According to WC, NbRh3Al2 in #123 (on the lattice of NbRh3Ga2) has a near-Fermi-level density of states (DOS, window half-width ≈ 0.2 eV) of 0.346 states/eV per atom. According to r2SCAN+rVV10, Ta3Se2 in #139 has an average volume per atom of 19.6 A^3/atom. At the WC level, Hf2GeN in #194 (-2.4% biaxial strain in the (0001) plane) shows a near-Fermi-level density of states (DOS, window half-width ≈ 0.2 eV) of 0.338 states/eV per atom. At the PET-OMat-S (machine-learned potential) level, Ta2W2Se6TeS in Cm (remark: doubtful: it includes the strain energy of another functional's geometry) shows a formation energy from the elements of -0.64 eV atom⁻¹. According to r2SCAN, Sc2Hf2O5Se2 in I4/mmm has a static k value of 26.1. According to PBEsol, ordered Sn0.6Si0.4 in #141 has a near-Fermi-level density of states (DOS, window half-width ≈ 0.2 eV) of 0.106 states/eV per atom, a modulus of rigidity (Hill average) of 28.04 GPa, a Young's modulus (Voigt–Reuss–Hill average) of 71.98 GPa, a C11 of 89.58 GPa, a C12 of 37.03 GPa and a C13 of 40.10 GPa. At the r2SCAN level, FrScO2 in #194 shows a calculated band gap of 2.84 eV. According to r2SCAN, MgCdZn3S5 in #160 (-2% uniaxial strain along [1-100]) has an average volume per atom of 21.1 A^3/atom. At the rVV10 level, TiPt2S2Se4 in #156 (-1.5% biaxial strain in the (0001) plane, other dimensions held) shows a near-Fermi-level density of states (DOS, window half-width ≈ 0.2 eV) of 0.280 states/eV per atom, an E(ε) − E(0) of 5.635 meV atom⁻¹ and a mean in-plane stress (negative in compression) of -2.902 GPa. At the PBEsol level, Ba2Rh2Zn in #166 shows a frequency of the lowest Γ-point optical mode (negative values denote imaginary frequencies) of 27.26 cm^-1. At the PBEsol level, MgCd2ZnS4 in #25 shows an orientationally averaged effective hole mass (harmonic average) of 0.395 m_0, a modulus of rigidity (Hill average) of 20.60 GPa, a Young's modulus (Voigt–Reuss–Hill average) of 55.80 GPa, a Poisson's ratio (Hill) of 0.354 and a longitudinal sound velocity vl (polycrystalline) of 4.749 km s⁻¹. According to PBEsol, CaAu4P2 in #166 has an average volume per atom of 18.3 A^3/atom. According to HSE06, Al3Sn in #221 has a calculated band gap of 0.00 eV. At the PBEsol level, Sn2OFBr in #67 (+3.6% shear strain between [010] and [001]) shows a static k value of 50.5. According to HSE06, BeAl2Te2Se2 in #1 has a calculated band gap of 2.73 eV. At the ωB97X level, CsKRb2Li4Te4 in #107 shows a calculated band gap of 7.08 eV. According to SevenNet-l3i5 (machine-learned potential), Rb2AcLaSe4 in #10 has an average volume per atom of 36.0 A^3/atom. At the PBEsol level, MoZnAl2 in #119 shows a C33 of 296.6 GPa, a C44 of 109.5 GPa, a Poisson's ratio (Hill) of 0.212, a longitudinal sound velocity vl (polycrystalline) of 6.865 km s⁻¹, a speed of sound (shear waves, polycrystal) of 4.152 km s⁻¹ and a Debye temperature from elastic constants of 562.0 K. At the rVV10 level, Au2Ga2S3Se in #156 (at 3 GPa) shows a near-Fermi-level density of states (DOS, window half-width ≈ 0.2 eV) of 0.362 states/eV per atom. At the GFN1-xTB (tight binding) level, ordered Ga0.5Al0.5P in #156 (+3% uniaxial strain along [11-20], other dimensions held) shows an E(ε) − E(0) of 7.208 meV atom⁻¹ and an applied uniaxial stress (σ > 0 for tension) of 3.414 GPa. According to optB86b-vdW, Mg2Hf2AsP3 in Pm (at 3 GPa) has a near-Fermi-level density of states (DOS, window half-width ≈ 0.2 eV) of 0.174 states/eV per atom. At the PBEsol+D3(BJ)-ATM level, RbKAg2Se2 in P4mm (remark: without LO-TO splitting) shows a top zone-centre optical mode of 156 cm^-1. According to SevenNet-l3i5 (machine-learned potential), LaAuAs in #109 has a formation energy from the elements of -1.01 eV atom⁻¹. At the PBEsol0 level, SrMgPO4F in C2/c shows a calculated minimum direct band gap of 8.239 eV, a modulus of rigidity (Hill average) of 49.03 GPa, a Young's modulus (Voigt–Reuss–Hill average) of 126.6 GPa, a Poisson's ratio (Hill) of 0.291, a longitudinal sound velocity vl (polycrystalline) of 6.503 km s⁻¹ and a speed of sound (shear waves, polycrystal) of 3.532 km s⁻¹. At the PBEsol level, Ti4ZrCu in P4/mmm shows a frequency of the lowest Γ-point optical mode (negative values denote imaginary frequencies) of 89.75 cm^-1. According to MACE-MPA-0+D3(BJ) (machine-learned potential), InSbSeTe2 in #12 (remark: without LO-TO splitting) has a top zone-centre optical mode of 169 cm^-1. At the r2SCAN level, ordered Cd0.8Mg0.2Se in #166 shows a formation energy from the elements of -0.81 eV atom⁻¹. According to r2SCAN-L, Ga4C3 in #166 has an average volume per atom of 12.5 A^3/atom. According to PBEsol, Ba2IrZnO6 in #225 (+1% biaxial strain in the (001) plane) (remark: not the ground state; doubtful: two programs disagree under PBEsol) has a near-Fermi-level density of states (DOS, window half-width ≈ 0.2 eV) of 0.372 states/eV per atom and a near-EF spin polarization of 35.19 %. At the OFR2 level, Ti2NbSi2 in #127 shows an average volume per atom of 15.2 A^3/atom. At the r2SCAN+D3(BJ)-ATM level, Ga2Se2S in #8 (-3% biaxial strain in the (100) plane) shows an E(ε) − E(0) of 20.36 meV atom⁻¹ and a mean in-plane stress (negative in compression) of -4.996 GPa. According to HSE06, L12 HfIr3 (+1.5% shear strain between [001] and [110]) has a near-Fermi-level density of states (DOS, window half-width ≈ 0.2 eV) of 0.482 states/eV per atom, a Fermi-surface average of vF of 6.151 10⁵ m/s, an E(ε) − E(0) of 2.533 meV atom⁻¹ and a shearing stress of 3.537 GPa.